r2SCAN+rVV10 gives the band of the Mo-C stretch of C bonded to Mo and O (one mode per cell) at the reacting site after the step Mo(CO)6 → Mo(CO)5* + CO on α-cristobalite SiO2(101) with 4.9 single silanols per nm² (1.6 nm² cell) (remark: not checked against measurements; the product may have lower forms) a per-cell infrared absorption intensity for light polarized normal to the surface of 0.2 km/mol.